Calculated properties

Compound; Space group; System; Functional; Remark; Result
adsorbed NH3 on bare Al(111); -; intact molecule, surface coverage 0.91 nm^-2; r2SCAN+rVV10; some Bader basins are ill defined; net atoms-in-molecules (Bader) charge on the adsorbate -0.06 e
clean Ir(111) surface; -; "surface Ir atom (bonded to H and 9 Ir; level with the adsorbate-free surface's top heavy atom; one of 6 alike) beside reacted RuCp2 (split into C10H8Ru (on Ir) and 2 × H (on Ir)), surface concentration Γ = 0.98 nm⁻²"; r2SCAN on r2SCAN+rVV10 geometries; other products may be lower; "Bader charge on Ir in the ground state -0.04 e; Q_Bader of Ir (final state, incl. core-hole charge) -0.20 e"
a-SiO2/β-Ga2O3(010); -; "Si atom (bonded to 4 O at 1.60 to 1.63 Å; 5.1 Å into the amorphous SiO2 from the interface) in a stack"; PBEsol ΔSCF on HSE06 geometries; "atoms' shifts narrowly missed their lab check; one small model of the interface; the frozen core made Si's shifts 12% too large in test molecules"; "Si 2p binding energy shift relative to the average inside the amorphous SiO2 0.17 eV; initial-state shift ΔEB of the Si 2p level relative to its mean in the interior of the amorphous SiO2 0.17 eV; core-hole screening contribution to the Si 2p shift with respect to the average line in the interior of the amorphous SiO2 0.00 eV"
a-SiO2 slab with 4.1 surface OH per nm²; -; "bis(ethylcyclopentadienyl)ruthenium adsorbed on a full inhibitor layer of CF3COOH (bound by CF3COOH + OH* → C2O2F3* + H2O; 3.4 per nm²), 1.45 nm² periodic slab model"; transition-state theory on optB88-vdW//r2SCAN+rVV10; "not checked against measurements; crowded by its periodic images; one patch of a glass that a learned potential made; the slab has a lower form; with estimated vibrations"; "Arrhenius activation energy Ea,des for desorption of the intact molecule, T = 250 °C 0.87 eV; log10 of the molecular desorption rate constant in s⁻¹ at 150 °C 7.9; log10 of the molecular desorption rate constant in s⁻¹ at 250 °C 9.9; log10 of the molecular desorption rate constant in s⁻¹ at 350 °C 11.2"
orthorhombic Sb2Se3; -; antimony-site phosphorus (PSb), substitutional on Wyckoff site 4c, surrounded by 6 selenium atoms at a mean 2.95 Å, atoms taken from and returned to the pure elements; HSE06 hybrid DFT; not checked against measurements; "formation energy for EF in the middle of the band gap 0.76 eV; ground-state defect charge for EF − EV = Eg/2 0.00 e; formation energy (charge +2, Fermi level at VBM) 0.15 eV; formation energy (charge 0, Fermi level at VBM) 0.76 eV; formation energy (charge -2, Fermi level at VBM) 3.38 eV"
gaseous MnH(CO)3; -; name: tricarbonylhydridomanganese; ωB97M-V//ωB97X-D3(BJ); a ground state's spin is unsure; change in cation energy upon geometry optimization from the neutral structure -0.56 eV
reaction Rh(C2H4)2(acac)* → Rh(CH3C(O)CHC(CH2)O)(C2H4)2* + H* on Rh(211); -; acac: acetylacetonate; RPBE//rev-vdW-DF2; this method puts whole depositions too far uphill; ΔrE for separately adsorbed species -0.92 eV
Al2La; Fd-3m; -; RPBE + defect scattering theory; "not checked against measurements; this defect holds the excess only above a site fraction of about 3e-08 at 400 °C"; residual resistivity per at.% excess La in the dilute limit, with La_Al antisite defects 53.4 μΩ·cm